Computed values

According to RPBE, Zr diffusing along the Ir(111)/TiN(111) CSL interface (Ti termination) (16:13 surface unit cells, twist angle 13.9°, in-plane strain in TiN of 0.8% and 0.8%) (remark: the same calculation in r2SCAN missed its lab check; an idealized interface; metastable, as the host can rebuild around the defect) has an activation energy including any defect formation (along [-101]) of 3.32 eV, an activation energy including any defect formation (along [1-21]) of 3.32 eV, an activation energy in the easiest direction minus the bulk's of -0.53 eV and an activation energy in the easiest direction minus the bulk's, plus the segregation energy of -0.53 eV.
According to r2SCAN on r2SCAN+rVV10 geometries, a Mg atom (in C5H5Mg; bonded to 5 C, and to 3 O of the surface) of the adsorbed product of the step O-H* + MgCp2 → O-Mg(C5H5)* + CpH on hydroxylated anatase TiO2(001), with 4.7 terminal OH per nm² (coverage 0.78 per nm²) (remark: the real surface's full reconstruction is left out; the product may have lower forms) has a Bader charge of Mg (ground state) of 1.69 e, a Bader charge of Mg (with the core hole, counting its charge) of 2.25 e and an adsorbate's gain of Bader electrons with the core hole (which overstates the charge transfer) of 0.21.
According to LAK with a full core hole on r2SCAN geometries, an O atom (neighbours Ga at 1.85 Å (which has 4 O), In at 2.09 Å (6 O), In at 2.14 Å (5 O)) in amorphous In-Ga oxide (In:Ga = 1:2) (defect-free, quenched sample 1, 1 eV broadening, energy scale calibrated to ZnO's measured peak) (remark: not checked against measurements; a learned potential made the glass) has a peak cross-section of the O K-edge absorption (1st of 2 peaks) of 0.86 Mb and a peak cross-section of the O K-edge absorption (2nd of 2 peaks) of 0.95 Mb.
At the PBEsol on r2SCAN geometries level, vacancy-mediated Sb diffusion in ZrB$_{2}$ (P6/mmm, #191) (on the Zr sublattice, in a pair with one Zr vacancy) (remark: not checked against measurements; an upper bound; activation energies built on it missed their lab check) shows a migration barrier (within the (001) plane) of 5.08 eV, a upper bound on the migration barrier (in all three dimensions) of 8.73 eV and a top of the highest hop in which the guest moves (above the lowest guest-vacancy pair) of 0.88 eV.
According to r2SCAN+rVV10, a C atom (in CH3; bonded to 3 H, and to Pt of the surface) of reacted SiMe3(NHSiMe3) (split into C5H16NSi2 (on Pt) and CH3 (on Pt)) on bare (111)-oriented platinum surface (coverage 0.94 × 10¹⁴ cm⁻²) (remark: other products may be lower) has a bond length C-H of 1.09 Å, a bond length C-Pt (to the surface) of 2.07 Å and a height above the adsorbate-free surface's top heavy atom of 2.2 Å.
According to LAK on r2SCAN geometries, an O atom (bonded to 2 In and 1 Zn; to 3 In and 1 Zn without the defect; 3.00 Å from the defect) at interstitial H (charge +1; as a hydroxyl; nearest metals In at 2.6 Å, In at 2.6 Å, Zn at 2.7 Å, In at 2.8 Å and In at 3.3 Å) in a-In–Ga–Zn–O with cation ratio In:Ga:Zn = 10:1:1 (remark: such values missed their lab check; a learned potential made the glass) has a quadrupole coupling C_Q of ¹⁷O of 4.17 MHz.
According to HSE06 on r2SCAN geometries, a Ga atom (bonded to 5 O; 3.12 Å from the defect) at interstitial H (charge -1; as H on metal; nearest metals Ga at 1.5 Å, Ga at 2.6 Å, Ga at 2.7 Å, In at 2.8 Å and Ga at 3.1 Å) in amorphous In-Ga oxide (In:Ga = 1:5) (remark: such values missed their lab check; a learned potential made the glass; usually not the lowest form at this charge; includes a lasting rearrangement of the glass) has a quadrupole coupling C_Q of ⁷¹Ga of -14.0 MHz.
At the ωB97M-V//ωB97X-D3(BJ) level, the dissociative (e,2e) reaction of gas-phase PH$_{2}$(NiPr$_{2}$) leading to neutral PH(NiPr$_{2}$) and the H⁺ ion (remark: not checked against measurements) shows a thermochemical threshold energy at 0 K of 16.54 eV.
According to DD-r2SCAN, a Pt$_{\mathrm{Al}}$ center in alpha-Al$_{2}$O$_{3}$ (spin state with total moment 0 μB for defect charge +1 and 1 μB for defect charge 0) (remark: such values missed their lab check) has a relaxation energy (charge +1, from the geometry of charge 0) of 1.71 eV, a Huang Rhys factor (charge +1, from the geometry of charge 0) of 23, an effective phonon energy (charge +1, along the +1/0 configuration coordinate) of 67 meV, a relaxation energy (charge 0, from the geometry of charge +1) of 1.79 eV, a Huang Rhys factor (charge 0, from the geometry of charge +1) of 27 and an effective phonon energy (charge 0, along the +1/0 configuration coordinate) of 61 meV.
At the r2SCAN+rVV10//rev-vdW-DF2 level, the reaction SiCl2N(CH3)2* → N(CH3)2* + SiCl2* on Si-terminated HfSi(210) (axes b < c < a) (remark: the same calculation in rev-vdW-DF2 missed its lab check) shows an activation barrier from the adsorbed reactant of 0.86 eV.
At the HSE level, F$_{\mathrm{i}}$–Ga$_{\mathrm{In}}$ in cubic In$_{2}$O$_{3}$ (charge 0, spin 1/2, on the In site with 6 O at a mean 2.18 Å, about C1 symmetry, nucleus: Ga with 6 O at 1.93 to 2.12 Å, part of the defect, 1.95 Å from the atom with the most spin) shows a quadrupole coupling eQVzz/h of ⁶⁹Ga of -20.5 MHz, a field-gradient asymmetry η of 0.59, a net spin on the atom (in its Voronoi cell) of -0.009 electrons, a net s spin on the atom (in its PAW sphere) of -0.005 electrons, a net p spin on the atom (in its PAW sphere) of -0.008 electrons and a net d spin on the atom (in its PAW sphere) of 0.001 electrons.
According to GGA-PBEsol, B diffusion along the Σ11 (332)[1-10] symmetric tilt grain boundary in bcc Mo (remark: the same calculation in r2SCAN missed its lab check) has a migration barrier of the interstitial B (along [1-10]) of 2.21 eV and a migration barrier of the interstitial B (along [11-3]) of 0.88 eV.